{"compound": "HgNiMn2O6", "space_group": "R-3", "method": "DFT-PBE", "crystallographic density Dx [g cm⁻³]": 7.13, "E_hull (compound itself excluded from the hull) [meV atom⁻¹]": 37, "cohesive energy (E_coh) [eV/atom]": 4.35}
{"compound": "RbPb2ClF4", "space_group": "P4/mmm, no. 123", "method": "HSEsol", "volume per atom [Å³/atom]": 20}
{"compound": "LaMgCu2", "space_group": "Fm-3m, no. 225", "method": "DFT-r2SCAN", "formation enthalpy [eV/atom]": -0.1}
{"compound": "Rb2KTlF6", "space_group": "Fm-3m, no. 225", "method": "r2SCAN0", "volume per atom [Å³/atom]": 20}
{"compound": "Ta3Ir2B6", "space_group": "Amm2, no. 38", "system": "without spin polarization", "method": "DFT-PBE", "crystallographic density Dx [g cm⁻³]": 14.44, "cohesive energy (E_coh) [eV/atom]": 7.52, "DOS at the Fermi level [per eV per atom]": 0.37}
{"compound": "LaYMoO6", "space_group": "Aea2, no. 41", "method": "DFT-HSE06", "calculated bandgap energy [eV]": 3.7}
{"compound": "SrCo3O6", "space_group": "Cm, no. 8", "method": "r2SCAN+U", "crystallographic density Dx [g cm⁻³]": 4.99, "E_hull (compound itself excluded from the hull) [meV atom⁻¹]": 11}
{"compound": "WF3", "space_group": "Pm-3m, no. 221", "method": "HSE06+D3", "volume per atom [Å³/atom]": 17}
{"compound": "Sr2CrNbO6", "space_group": "I4/m", "method": "DFT-HSE06", "calculated smallest valence-to-conduction band separation at the same k-point [eV]": 3.63}
{"compound": "CuCN", "space_group": "R3m", "method": "DFT-HSE06", "formation enthalpy [eV/atom]": 0.3, "observed": "CuCN (phase not stated): formation enthalpy 96.2 kJ/mol (298 K)"}
{"compound": "Ti2Nb3Re2Cu", "space_group": "P4/mmm, no. 123", "method": "DFT-r2SCAN", "volume per atom [Å³/atom]": 16}
{"compound": "SnO", "space_group": "R3c, no. 161", "method": "DFT-HSE06", "calculated bandgap energy [eV]": 2.1, "observed": "SnO (P4/nmm): band gap 0.7 eV"}
{"compound": "CsSn2Cl5", "space_group": "I4/mcm, no. 140", "method": "HSEsol", "magnetization M [μ_B/atom]": 0.0}
{"compound": "Ba6Co5NbO17", "space_group": "P1, no. 1", "method": "r2SCAN+U", "remark": "the magnetic order is undecided", "magnetization M [μ_B/atom]": 0.3}
{"compound": "NaMnF4", "space_group": "C2/m, no. 12", "system": "start: HSE06", "method": "DFT (HSE06)", "HSE06 starting-point band gap for G0W0 [eV]": 4.10}
{"compound": "Fe4Mo2O13", "space_group": "P-1, no. 2", "method": "DFT-r2SCAN", "volume per atom [Å³/atom]": 13}
{"compound": "PdSb2F12", "space_group": "R-3, no. 148", "method": "r2SCAN+rVV10", "remark": "the magnetic order is undecided", "maximum atomic magnetic moment μ_max [Bohr magnetons]": 1.46, "saturation magnetic polarisation Js [T]": 0.00, "energetic preference for ferromagnetism over the lowest-lying alternative ordering [meV per magnetic atom]": 0.0}
{"compound": "Cs2NiPdF6", "space_group": "I4/mmm", "method": "r2SCAN+U", "volume per atom [Å³/atom]": 17}
{"compound": "Fe2Sc3Al3O12", "space_group": "Ia-3d, no. 230", "method": "r2SCAN+U", "formation enthalpy [eV/atom]": -3.1}
{"compound": "Ag2SnTe3", "space_group": "C2/m, no. 12", "method": "r2SCAN+rVV10", "formation enthalpy [eV/atom]": -0.1}
{"compound": "In3S5", "space_group": "P-1, no. 2", "method": "a learned potential, on a structure that the potential relaxed and DFT didn't", "equilibrium volume V0 from ML force field relaxation only (no DFT relaxation) [Å³/atom]": 23.01, "MLFF formation energy E_form of the MLFF-optimised structure without DFT re-optimisation [eV/atom]": -0.639, "energy relative to competing phases from a machine-learning potential, on a geometry optimized with the potential but not with DFT [meV atom⁻¹]": 65}
{"compound": "HfMo2Te2O12", "space_group": "P-421c", "method": "DFT-r2SCAN", "crystallographic density Dx [g cm⁻³]": 5.69, "E_hull (compound itself excluded from the hull) [meV atom⁻¹]": 58, "cohesive energy (E_coh) [eV/atom]": 5.28}
{"compound": "Mg2BeP2", "space_group": "P3m1, no. 156", "method": "LAK", "crystallographic density Dx [g cm⁻³]": 2.26, "E_hull (compound itself excluded from the hull) [meV atom⁻¹]": 98}
{"compound": "Cs7FeO2", "space_group": "P3, no. 143", "method": "DFT-r2SCAN", "crystallographic density Dx [g cm⁻³]": 2.04, "E_hull (compound itself excluded from the hull) [meV atom⁻¹]": 54, "cohesive energy (E_coh) [eV/atom]": 2.19, "DOS at the Fermi level [per eV per atom]": 0.63}